Simulation summary

formula	space group	case	theory	remark	result	experimental value
ZnSnAsSb	I212121	In substituting for Sn, 1 in 8	r2SCAN+D3(BJ)	-	computed energy of the lowest unoccupied state relative to the highest occupied state 0.000 eV	-
bismuth fluoride(0001) slab	#165	7.2 Å film	r²SCAN	-	electron affinity (EA) 3.38 eV	-
Mg7In2Ga	#156	neutral missing Mg atom (v_{Mg}) (next to 4 In and 6 Mg), 70-atom cell, from the pure elements	HSE	doubtful: it includes the strain energy of another functional's geometry	energy of formation 0.52 eV	-
PdPtGe	#129	-	HSE	-	average DOS within approximately ±0.4 eV of the Fermi level 0.143 states/eV per atom	-
strontium tungsten oxide	-	(010) surface slab, about 12 Å thick (on the ordered crystal's own axes), with S for the outermost O	HISS	-	VBM depth below vacuum 7.34 eV	-
ScIrRh6	Fm-3m	-	GGA-PBEsol	-	average DOS within approximately ±0.4 eV of the Fermi level 0.899 states/eV per atom	-
trithorium tetraphosphide	#220	Si on the P site (Si_{P}), 1 in 16	MACE-MPA-0 (machine-learned potential)	-	ΔE_sub 1.84 eV	-
Ti4V3C2N5	#2	neutral missing Ti atom (Va_{Ti}) (site 1 of 2), 28-atom cell, from the pure elements	r2SCAN+D3(BJ)	-	energy of formation 4.09 eV	-
MgCuSb(10-10) slab	#186	7.5 Å film	MS0	-	work function φ 4.20 eV	-
Hf2ZrTiN4(11-20) slab	#156	7.7 Å film	GGA-PBEsol	-	work function φ 3.87 eV	-
PtGaSi(1 0 1) slab	#129	10.1 Å film	MVS	doubtful	average DOS within approximately ±0.2 eV of the Fermi level 0.457 states/eV per atom	-
ramsdellite TiO2	Pnma	P substituting for Ti, 1 in 8	HSE	-	computed maximum bandgap in the neighbourhood of the Fermi energy 2.103 eV; computed energy of the lowest unoccupied state relative to the highest occupied state 1.600 eV; total spin magnetic moment of the cell 1 μB; max. atomic spin moment ms 0.667 μB	undoped TiO2 (anatase, I41/amd): band gap = 3.2 eV (bulk value)
CdI2-type vanadium dibromide	-	2D sheet, 2 layers	rVV10	not the ground state	total magnetic moment per atom 1.00 μB per atom	-
fergusonite yttrium orthoniobate	-	Bi on the Nb site (Bi_{Nb}), 1 in 4	GGA-PBEsol	-	ΔE_sub 7.18 eV	-
ordered Hf0.5Zr0.5N	#59	W on the Hf site (W_{Hf}), 1 in 8	GGA-PBEsol	-	average DOS within approximately ±0.4 eV of the Fermi level 0.285 states/eV per atom	-
Zn2SnSiN4	#31	Bi on the Si site (Bi_{Si}), 1 in 4	r2SCAN+rVV10	-	ΔE_sub 6.84 eV	-